{"compound": "LaYBiO2", "space_group": "I4mm", "method": "r2SCAN", "absorptive part of the interband relative permittivity at 3 eV": 2.2, "absorptive part of the interband relative permittivity at 5 eV": 7.1}
{"compound": "Ga2ZnCoLa", "space_group": "P4/mmm, No. 123", "method": "r2SCAN", "absorptive part of the interband relative permittivity at 3 eV": 19, "absorptive part of the interband relative permittivity at 5 eV": 8.8}
{"compound": "Y2Ga2Al3", "space_group": "C2/m", "method": "r2SCAN", "absorptive part of the interband relative permittivity at 0.5 eV": 63, "absorptive part of the interband relative permittivity at 0.75 eV": 46, "absorptive part of the interband relative permittivity at 1 eV": 32, "absorptive part of the interband relative permittivity at 1.25 eV": 30, "absorptive part of the interband relative permittivity at 1.5 eV": 30, "absorptive part of the interband relative permittivity at 2 eV": 27}
{"compound": "Hf3InCN", "space_group": "P-3m1", "method": "r2SCAN", "absorptive part of the interband relative permittivity at 0.5 eV": 59, "absorptive part of the interband relative permittivity at 0.75 eV": 38, "absorptive part of the interband relative permittivity at 1 eV": 31, "absorptive part of the interband relative permittivity at 1.25 eV": 25, "absorptive part of the interband relative permittivity at 1.5 eV": 25, "absorptive part of the interband relative permittivity at 2 eV": 20}
{"compound": "La3Cu2In7", "space_group": "Cmmm", "method": "r2SCAN", "absorptive part of the interband relative permittivity at 0.5 eV": 59, "absorptive part of the interband relative permittivity at 0.75 eV": 47, "absorptive part of the interband relative permittivity at 1 eV": 43, "absorptive part of the interband relative permittivity at 1.25 eV": 29, "absorptive part of the interband relative permittivity at 1.5 eV": 24, "absorptive part of the interband relative permittivity at 2 eV": 19}
{"compound": "Ru2Eu2O7", "space_group": "Fd-3m, No. 227", "method": "r2SCAN", "absorptive part of the interband relative permittivity at 0.5 eV": 7.8, "absorptive part of the interband relative permittivity at 0.75 eV": 8.9, "absorptive part of the interband relative permittivity at 1 eV": 5.5, "absorptive part of the interband relative permittivity at 1.25 eV": 4.2, "absorptive part of the interband relative permittivity at 1.5 eV": 3.9, "absorptive part of the interband relative permittivity at 2 eV": 4.7}
{"compound": "Pt4Ru", "space_group": "I4/m, No. 87", "method": "r2SCAN", "absorptive part of the interband relative permittivity at 0.5 eV": 276, "absorptive part of the interband relative permittivity at 0.75 eV": 189, "absorptive part of the interband relative permittivity at 1 eV": 92, "absorptive part of the interband relative permittivity at 1.25 eV": 58, "absorptive part of the interband relative permittivity at 1.5 eV": 42, "absorptive part of the interband relative permittivity at 2 eV": 27}
{"compound": "MgZrZn6", "space_group": "Amm2", "method": "r2SCAN", "absorptive part of the interband relative permittivity at 3 eV": 16, "absorptive part of the interband relative permittivity at 5 eV": 7.5}
{"compound": "Pd6Ce6P17", "space_group": "I-43m, No. 217", "method": "r2SCAN", "absorptive part of the interband relative permittivity at 0.5 eV": 14, "absorptive part of the interband relative permittivity at 0.75 eV": 9.1, "absorptive part of the interband relative permittivity at 1 eV": 8.7, "absorptive part of the interband relative permittivity at 1.25 eV": 8.7, "absorptive part of the interband relative permittivity at 1.5 eV": 13, "absorptive part of the interband relative permittivity at 2 eV": 15}
{"compound": "In2ScSe4", "space_group": "R-3m, No. 166", "method": "r2SCAN+rVV10", "absorptive part of the interband relative permittivity at 3 eV": 4.3, "absorptive part of the interband relative permittivity at 5 eV": 8.5}
{"compound": "SrCu4P3", "space_group": "P4/mmm", "method": "r2SCAN", "absorptive part of the interband relative permittivity at 0.5 eV": 18, "absorptive part of the interband relative permittivity at 0.75 eV": 14, "absorptive part of the interband relative permittivity at 1 eV": 7.1, "absorptive part of the interband relative permittivity at 1.25 eV": 4.8, "absorptive part of the interband relative permittivity at 1.5 eV": 4.9, "absorptive part of the interband relative permittivity at 2 eV": 6.7}
{"compound": "Ni4LaP3", "space_group": "P4/mmm, No. 123", "method": "r2SCAN", "absorptive part of the interband relative permittivity at 0.5 eV": 83, "absorptive part of the interband relative permittivity at 0.75 eV": 51, "absorptive part of the interband relative permittivity at 1 eV": 30, "absorptive part of the interband relative permittivity at 1.25 eV": 23, "absorptive part of the interband relative permittivity at 1.5 eV": 18, "absorptive part of the interband relative permittivity at 2 eV": 12}